Simulation summary

m-ZrO2, titanium-on-zirconium substitution (TiZr)
functional: r2SCAN with HSE06 band edges
remark: this method missed its lab check on levels
ZPL energy for hole capture by the -1 charge state: 4.03 eV
E_rel (h⁺ capture at q = -1): 0.86 eV
mean phonon energy ħω for hole capture at q = -1: 74 meV
lower bound on the Huang–Rhys factor S for hole capture in charge state -1: 11.6
classical energy barrier for hole capture by multiphonon emission at charge -1: 2.94 eV
spectral width of the emission at T = 300 K (h⁺ capture, initial q = -1): 0.63 eV

3C-SiC (F-43m), interstitial N
functional: r2SCAN with HSE06 band edges
remark: a lower state may be missing
ZPL energy for hole capture by the 0 charge state: 1.25 eV
E_rel (h⁺ capture at q = 0): 0.41 eV
mean phonon energy ħω for hole capture at q = 0: 107 meV
lower bound on the Huang–Rhys factor S for hole capture in charge state 0: 3.9
classical energy barrier for hole capture by multiphonon emission at charge 0: 0.42 eV
spectral width of the emission at T = 300 K (h⁺ capture, initial q = 0): 0.50 eV

2H-MoS2 (P63/mmc), Ru on Mo's site
functional: HSE
E_ZPL (electron capture, initial charge +1): 1.13 eV
dFC (electron capture, initial charge state +1): 0.21 eV
mean phonon energy ħω for electron capture at q = +1: 23 meV
S (Huang–Rhys, lower bound) for e⁻ capture at q = +1: 8.9
classical barrier for nonradiative electron capture in the +1 charge state: 1.04 eV
luminescence band maximum for radiative capture of an electron by the defect with charge +1: 0.92 eV

ordered Hf0.5Zr0.5O2 (Cmmm), yttrium-on-zirconium substitution (YZr)
functional: r2SCAN with HSE06 band edges + a polaron self-interaction correction
remark: this method missed its lab check on levels
E_ZPL (electron capture, initial charge 0): 4.75 eV
dFC (electron capture, initial charge state 0): 1.15 eV
mean phonon energy ħω for electron capture at q = 0: 50 meV
S (Huang–Rhys, lower bound) for e⁻ capture at q = 0: 22.9
classical barrier for nonradiative electron capture in the 0 charge state: 2.80 eV
emission linewidth at 300 K for electron capture by the 0 charge state: 0.66 eV

Si2ON2 (Cmc21), Zn on Si's site
functional: DD-RSH-CAM
E_ZPL (electron capture, initial charge -1): 5.10 eV
dFC (electron capture, initial charge state -1): 1.20 eV
mean phonon energy ħω for electron capture at q = -1: 98 meV
S (Huang–Rhys, lower bound) for e⁻ capture at q = -1: 12.2
classical barrier for nonradiative electron capture in the -1 charge state: 3.16 eV
luminescence band maximum for radiative capture of an electron by the defect with charge -1: 3.90 eV

zinc-blende CdS (F-43m), Cr on Cd's site
functional: r2SCAN with HSE06 band edges
remark: this method missed its lab check on levels
ZPL energy for hole capture by the 0 charge state: 1.22 eV
E_rel (h⁺ capture at q = 0): 0.40 eV
mean phonon energy ħω for hole capture at q = 0: 28 meV
lower bound on the Huang–Rhys factor S for hole capture in charge state 0: 14.2
classical energy barrier for hole capture by multiphonon emission at charge 0: 0.41 eV
spectral width of the emission at T = 300 K (h⁺ capture, initial q = 0): 0.36 eV

zinc-blende BN, tungsten-on-boron substitution (WB)
functional: DD-RSH-CAM
ZPL energy for hole capture by the 0 charge state: 4.70 eV
E_rel (h⁺ capture at q = 0): 0.56 eV
mean phonon energy ħω for hole capture at q = 0: 103 meV
classical energy barrier for hole capture by multiphonon emission at charge 0: 7.60 eV
emission maximum assuming radiative hole capture by a center of charge 0: 4.14 eV
spectral width of the emission at T = 300 K (h⁺ capture, initial q = 0): 0.58 eV

C (Fd-3m), substitutional magnesium (MgC)
functional: DD-RSH-CAM
ZPL energy for hole capture by the -2 charge state: 3.14 eV
E_rel (h⁺ capture at q = -2): 0.11 eV
mean phonon energy ħω for hole capture at q = -2: 140 meV
lower bound on the Huang–Rhys factor S for hole capture in charge state -2: 0.8
classical energy barrier for hole capture by multiphonon emission at charge -2: 20.13 eV
emission maximum assuming radiative hole capture by a center of charge -2: 3.02 eV